[ωB97M-V/SMD//B3LYP-D4] ScF2(H2O)-NHSc(OH)2(H2O) dissolved in water, reactant, before attack at the bond written as a dash: Wiberg bond order between the central Sc and the leaving N = 0.49, IAO charge on the central Sc atom = 1.55 e, IAO charge q(N) of the leaving atom = -1.04 e, HOMO level = -10.775 eV, E(LUMO) (may correspond to a diffuse state) = 0.477 eV